Calculated properties

1. the gas-phase reaction C6H5NH2 + cyclo[CH2SiH2CH2SiH2] → C6H5NHSiH2CH2SiH2CH3, second reactant: a molecular model of a carbosilane ring of two Si; surface modeled: a low-k organosilicate: ωB97M-V//ωB97X-D3(BJ) Eckart tunneling correction factor for the highest transition state at 100 °C 1.1, Eckart tunneling correction factor for the highest transition state at 200 °C 1.1, Eckart tunneling correction factor for the highest transition state at 300 °C 1, Eckart tunneling correction factor for the highest transition state at 400 °C 1
2. silyl-transfer reaction Ta(CH3)3Cl2 + Si2H6 → Ta(SiH3)(CH3)3Cl + SiH3Cl in the gas phase: ωB97M-V//ωB97X-D3(BJ) Eckart tunneling correction factor for the highest transition state at 100 °C 1.1, Eckart tunneling correction factor for the highest transition state at 200 °C 1.1, Eckart tunneling correction factor for the highest transition state at 300 °C 1, Eckart tunneling correction factor for the highest transition state at 400 °C 1
3. gas-phase ligand exchange Cu(dmap)2 + Si2H6 → CuH(dmap) + CH3N(CH3)CH2CH(CH3)OSiH2SiH3, dmap: 1-dimethylamino-2-propoxide: ωB97M-V//ωB97X-D3(BJ) Eckart tunneling correction factor for the highest transition state at 100 °C 1, Eckart tunneling correction factor for the highest transition state at 200 °C 1, Eckart tunneling correction factor for the highest transition state at 300 °C 1, Eckart tunneling correction factor for the highest transition state at 400 °C 1
4. homogeneous gas-phase protolytic reaction between Rh(CH2CHCH2)3 and CH3OH producing Rh(CH2CHCH2)2(CH3O) and CH3CHCH2: ωB97M-V//ωB97X-D3(BJ) Eckart tunneling correction factor for the highest transition state at 100 °C 1, Eckart tunneling correction factor for the highest transition state at 200 °C 1, Eckart tunneling correction factor for the highest transition state at 300 °C 1, Eckart tunneling correction factor for the highest transition state at 400 °C 1
5. homogeneous gas-phase protolytic reaction between GeCl4 and HI producing GeCl3I and HCl: ωB97M-V//ωB97X-D3(BJ) Eckart tunneling correction factor for the highest transition state at 100 °C 1.3, Eckart tunneling correction factor for the highest transition state at 200 °C 1.2, Eckart tunneling correction factor for the highest transition state at 300 °C 1.1, Eckart tunneling correction factor for the highest transition state at 400 °C 1.1
6. the gas-phase protolysis Ni(CH2CHCH2)Cp + CH3OH → Ni(CH2CHCH2)(CH3O) + CpH: ωB97M-V//ωB97X-D3(BJ) Eckart tunneling correction factor for the highest transition state at 100 °C 1, Eckart tunneling correction factor for the highest transition state at 200 °C 1, Eckart tunneling correction factor for the highest transition state at 300 °C 1, Eckart tunneling correction factor for the highest transition state at 400 °C 1
7. homogeneous gas-phase protolytic reaction between HfCl4 and CH3OH producing Hf(CH3O)Cl3 and HCl: ωB97M-V//ωB97X-D3(BJ) Eckart tunneling correction factor for the highest transition state at 100 °C 1, Eckart tunneling correction factor for the highest transition state at 200 °C 1, Eckart tunneling correction factor for the highest transition state at 300 °C 1, Eckart tunneling correction factor for the highest transition state at 400 °C 1
8. gas-phase protolysis IrCp(CO)2 + HCl → IrCl(CO)2 + CpH: ωB97M-V//ωB97X-D3(BJ) Eckart tunneling correction factor for the highest transition state at 100 °C 3.1, Eckart tunneling correction factor for the highest transition state at 200 °C 2, Eckart tunneling correction factor for the highest transition state at 300 °C 1.6, Eckart tunneling correction factor for the highest transition state at 400 °C 1.4
9. gas-phase reaction MoOF4 + HOSiH2OSiH2OH → Mo(OSiH2OSiH2OH)(OH)F4, path: proton relay through the neighboring OH; second reactant: a molecular model of a pair of neighbouring silanols; surface modeled: silica: ωB97M-V//ωB97X-D3(BJ) Eckart tunneling correction factor for the highest transition state at 100 °C 1.1, Eckart tunneling correction factor for the highest transition state at 200 °C 1, Eckart tunneling correction factor for the highest transition state at 300 °C 1, Eckart tunneling correction factor for the highest transition state at 400 °C 1
10. gas-phase reaction HfCl4 + B(OH)(OSiH3)2 → Hf(OB(OSiH3)2)Cl3 + HCl, second reactant: a molecular model of boron's hydroxyl; surface modeled: silica: ωB97M-V//ωB97X-D3(BJ) (remark: another of the model's groups binds in the highest saddle, which may lie too low) Eckart tunneling correction factor for the highest transition state at 100 °C 1, Eckart tunneling correction factor for the highest transition state at 200 °C 1, Eckart tunneling correction factor for the highest transition state at 300 °C 1, Eckart tunneling correction factor for the highest transition state at 400 °C 1
11. gas-phase reaction Zr(N(CH3)2)4 + cyclo[NHSiH2NHSiH2] → Zr(cyclo[NSiH2NHSiH2])(N(CH3)2)3 + HN(CH3)2, second reactant: a molecular model of a silazane ring of two Si; surface modeled: silicon nitride: ωB97M-V//ωB97X-D3(BJ) Eckart tunneling correction factor for the highest transition state at 100 °C 1, Eckart tunneling correction factor for the highest transition state at 200 °C 1, Eckart tunneling correction factor for the highest transition state at 300 °C 1, Eckart tunneling correction factor for the highest transition state at 400 °C 1
12. gas-phase abstraction Ru(cymene)(tmm) + OH → Ru(cyclo[C(C(CH3)2)CHCHC(CH3)CHCH])(tmm) + H2O, cymene: p-cymene, tmm: trimethylenemethane: ωB97M-V//ωB97X-D3(BJ) Eckart tunneling correction factor for the highest transition state at 100 °C 1, Eckart tunneling correction factor for the highest transition state at 200 °C 1, Eckart tunneling correction factor for the highest transition state at 300 °C 1, Eckart tunneling correction factor for the highest transition state at 400 °C 1